Simulation summary

Crystal & Case & Theory & Remark & Result \\
\hline
amorphous SiO₂ with 4.1 OH/nm² & MoO2Cl2 adsorbed on a full inhibitor layer of trimethoxy(phenyl)silane (bound by SiPh(OMe)3 + H* → SiC8H11O2* + CH4O; 2.1 per nm²), 1.45 nm² cell & transition-state theory on ωB97M-V//r2SCAN+rVV10 & not checked against measurements; one patch of a glass that a learned potential made; the slab has a lower form; with estimated vibrations & Arrhenius E_des for intact molecular desorption at 400 °C 0.78 eV; log10 k_des (k_des in s⁻¹) for desorption of the intact molecule at 250 °C 10.4; log10 k_des (k_des in s⁻¹) for desorption of the intact molecule at 400 °C 12.1; log10 k_des (k_des in s⁻¹) for desorption of the intact molecule at 550 °C 13.1 \\
a-Si₃N₄ with 4.3 F/nm² and 4.3 NH/nm² & aniline adsorbed, 1.16 nm² cell & transition-state theory on ωB97M-V//r2SCAN+rVV10 & not checked against measurements; one patch of a glass that a learned potential made; the slab has a lower form & Arrhenius E_des for intact molecular desorption at 250 °C 0.84 eV; log10 k_des (k_des in s⁻¹) for desorption of the intact molecule at 150 °C 8.3; log10 k_des (k_des in s⁻¹) for desorption of the intact molecule at 250 °C 10.2; log10 k_des (k_des in s⁻¹) for desorption of the intact molecule at 350 °C 11.5; log10 k_des (k_des in s⁻¹) for desorption of the intact molecule at 450 °C 12.4 \\